Calculated properties

At the r2SCANh level, KAg2PS4 in I-42m shows a theoretical lowest direct bandgap of 2.76 eV.

According to GGA-PBE, wittichenite BiCu$_{3}$S$_{3}$ has an E$_{form}$ of -0.21 eV atom⁻¹. Experimentally, it has a formation enthalpy of -0.3108 eV/atom (298 K, EMF).

At the revPBE level, buetschliite (C$_{2}$CaK$_{2}$O$_{6}$) shows a C$_{33}$ of 28.5 GPa, a C$_{44}$ of 9.2 GPa and a C$_{66}$ of 32.7 GPa.

At the PBE+U level, monoclinic Bi$_{2}$MoO$_{6}$ in P2$_{1}$/c, monoclinic shows an E$_{form}$ of -1.79 eV atom⁻¹.